DFT results

[r²SCAN+rVV10] a-Ge6S17Te77 (remark: a learned potential made the glass; the alloy has partly unmixed; this method failed its lab check; its conductivities tend to be low): Allen-Feldman thermal conductivity at room temperature = 0.139 W/(m·K), thermal diffusivity α at room temperature = 0.120 mm²/s